First-principles data

Crystal; Case; Functional; Remark; Binding energy (positive if bound) relative to interstitial H 4.2 Å into the amorphous HfO2 (Fermi level at mid-gap of Si) [eV]; Binding energy (positive if bound) relative to interstitial H 4.2 Å into the amorphous HfO2 (Fermi level at the CBM of Si) [eV]
O vacancy with added H near the interface of La-doped HfO2/SiO2 on Si(001); 0.2 Å into the amorphous HfO2 from interface 2, the first interface of SiO2 with HfO2; r²SCAN; "one site in one model; includes a wider rearrangement of the stack; a lower structure may be missing; not checked against measurements"; 0.02; 0.52